{"formula": "V_O–NH complex near the a-HfO2/monolayer WSe2 interface", "case": "depth in a-HfO2 = 2.0 Å, relative to interface 1", "xc": "r²SCAN+rVV10", "remark": "one site in one model; one charge is only metastable; the passivant doesn't stay bonded at the defect; the same calculation in HSE06 missed its lab check", "CTL (0/-1) referenced to the VBM of single-layer WSe2 [eV]": 3.80, "CTL (-1/-2) referenced to the VBM of single-layer WSe2 [eV]": -0.14}